crystal, case, theory, remark, result
β-silicon carbide, "Au_Si defect, 3C polytype, charge -2, spin 1/2, about Cs symmetry, nucleus: Si with 4 C at 1.81 to 1.90 Å, 4.99 Å from the atom with the most spin", DFT-HSE06, -, N↑ − N↓ in the atom's Voronoi cell 0.010 electrons; s-orbital spin population in the atom's PAW sphere 0.001 electrons; l = 1 component of the spin population in the atom's PAW sphere 0.001 electrons; atomic d spin population ρd (PAW sphere) 0.002 electrons
TiO2 in the rutile structure with Al on 1 of the Ti sites and H on 1 of the interstitial sites in 8 formula units, "most stable configuration found, (101)-oriented film pseudomorphic on RuO2, P1 symmetry, axes of the ideal rutile cell", DFT (LDA), not checked against measurements; for one orientation of the dopants; the film keeps a shear from its dopants' order; undoped rutile TiO2 comes out much too soft; includes local shifts around the defects, ionic polarization P_ion (nominal charges) 7.4 μC/cm2
a single Zn adatom on Fe(100), -, r2SCAN+rVV10, this method missed its lab check on barriers, adatom migration barrier for hopping in the most favourable direction 0.561 eV; activation energy for adatom exchange with a surface atom 0.883 eV
H interstitial in amorphous In-Ga-Zn-O (In:Ga:Zn = 1:2:1), mean across sites, DD-PBE0 + transition-state theory with r2SCAN prefactors, a learned potential made the glass; not checked against measurements; in r2SCAN it would probably ionise first at some sites, "log10 hopping rate [s⁻¹], easiest (lowest-Ea) H hop among metals, charge -1, 100 °C 1.5"
fluorinated (-111) facet of m-HfO2 (θ_F = 18.3 nm⁻²), "surface Hf atom (bonded to 5 F and 2 O, and to Cl of the adsorbate; 1.1 Å below the adsorbate-free surface's top heavy atom) beside intact adsorbed AlCl3, adsorbed at a surface density of 0.76 × 10¹⁴ per cm²", HSE06 ΔSCF on r2SCAN+rVV10 geometries, "its lab check passed, but had no case like this; the surface is metastable, as it has a lower form; a bond of the surface opens; less sure, as electrons probably drifted into a level that the hole pulls down; less sure for a transition metal in a compound", XPS chemical shift of Hf 4f7/2 from the substrate component 2.19 eV
"aqueous cleavage of the Si-Ge bond of Si(OH)-Ge at a corner of a ten-atom cage cut from silicon and capped with H, as on a (111) face, with Si elsewhere (a cluster model of SiGe) by HF2⁻", "3 additional explicit water molecules, 1 M etchant, associative pathway, not the lowest path found", LC-ωPBE-D3(BJ)/SMD//B3LYP-D4, this method missed its lab check; ωB97M-V's barriers for Ge and SiGe are far above those from measured etch rates, Gibbs free energy barrier at 25 °C (largest rise from the reactants or any preceding minimum) 91.8 kJ/mol
amorphous In-Ga mixed oxide with a molar In-to-Ga ratio of 1:1, "O atom (bonded to 1 In and 2 Ga; 2.60 Å from the defect) at an O vacancy (charge +2; the missing O was bonded to 1 In and 2 Ga; nearest metals Ga at 1.8 Å, Ga at 2.3 Å, In at 2.5 Å, In at 3.1 Å and In at 3.4 Å)", DFT-r2SCAN, "not checked against measurements; a learned potential made the glass; without the cell's charged background, about 0.2 eV higher per unit of positive charge; with the core hole its sign may differ", initial-state O 1s core-level shift (CLS) from the mean O binding energy in the defect-free film -0.08 eV; initial-state oxygen 1s core-electron binding energy minus that of the same atom without the defect 0.12 eV
zinc-blende BN, "Zn on B's site, charge +1, spin 1, about C3v symmetry, nucleus: B with 4 N at 1.54 to 1.57 Å, 1.54 Å from the atom with the most spin, mean of 6 alike", DD-PBE0 on HSE06 geometries, -, ¹¹B isotropic HFCC -6.73 MHz; b(¹¹B) (A∥ = a + 2b) 0.85 MHz; ¹¹B nuclear quadrupole coupling eQV_zz/h 0.29 MHz; N↑ − N↓ in the atom's Voronoi cell 0.000 electrons